{"formula": "hexagonal Na2ZnNbO4", "sg": "P-6m2, hexagonal", "xc": "SevenNet-l3i5 (machine-learned potential)", "elastic constant C44 [GPa]": 24.16, "Poisson's ratio (Hill average)": 0.386}
{"formula": "trigonal MgFeTe2", "sg": "P3m1, trigonal", "xc": "PET-OMat-S (machine-learned potential)", "elastic constant C44 [GPa]": 7.38}